Q: What does PBEsol ΔSCF on r2SCAN+rVV10 geometries give for a surface Zr atom (bonded to 6 O; 1.9 Å below the adsorbate-free surface's top heavy atom) beside the adsorbed product of the step O-H* + (O)2Zr(NMe2)2* → (O)3Zr(NMe2)* + HNMe2 (earlier: Zr(NMe2)4 binds at O-H and loses NMe2 as HNMe2, then the grafted group loses NMe2 as HNMe2 to another O-H) on hydroxylated monoclinic ZrO2(-111), with 4.5 bridging OH per nm² (coverage 0.75 per nm²) (remark: its lab check passed, but had no case like this; its calibration, in a metal, may not carry over; the product may have lower forms; less sure for a transition metal in a compound)?
A: The core-level Zr 3d5/2 binding energy (from the vacuum level of the adsorbate-free surface, calibrated to one measured line) is 185.73 eV.